YSc2In2N5 (I4/mmm) by GGA-PBEsol (remark: without LO-TO splitting) → highest Γ-point phonon frequency 605 cm^-1
Sb3GaN2As2 (Amm2) by GGA-PBEsol (remark: without LO-TO splitting) → highest Γ-point phonon frequency 466 cm^-1
LaOsH6 (R-3m) by MACE-MPA-0 (machine-learned potential) (remark: doubtful: it relaxed to a cell whose proportions differ from the given one's by over 8%; without LO-TO splitting) → highest Γ-point phonon frequency 1899 cm^-1
ZrSiC2 (P3m1), at 5 GPa by PET-OMat-S+D3(BJ) (machine-learned potential) (remark: without LO-TO splitting) → highest Γ-point phonon frequency 809 cm^-1
CaSnO3 (R-3) by r²SCAN (remark: without LO-TO splitting) → highest Γ-point phonon frequency 623 cm^-1
Pb3CdSTe3 (R3m) by PET-MAD-S 1.6 (machine-learned potential) (remark: without LO-TO splitting) → highest Γ-point phonon frequency 193 cm^-1
ScNbCo4 (F-43m), -1% biaxial strain in the (110) plane by HSE (remark: without LO-TO splitting) → highest Γ-point phonon frequency 356 cm^-1
YHf2N3 (I4/mmm) by PET-MAD-S 1.6 (machine-learned potential) (remark: without LO-TO splitting) → highest Γ-point phonon frequency 523 cm^-1
Fe2Al3Ga (C2), (001)-plane biaxial strain: -0.5% by r²SCAN (remark: without LO-TO splitting) → highest Γ-point phonon frequency 496 cm^-1
Ge5Sn (P-3m1) by r²SCAN (remark: without LO-TO splitting) → highest Γ-point phonon frequency 281 cm^-1
KAuF6 (R-3m) by DFT-LDA (remark: without LO-TO splitting) → highest Γ-point phonon frequency 628 cm^-1
B2BrI5 (Pm), at a pressure of 6 GPa by PET-OMat-S+D3(BJ) (machine-learned potential) (remark: without LO-TO splitting) → highest Γ-point phonon frequency 762 cm^-1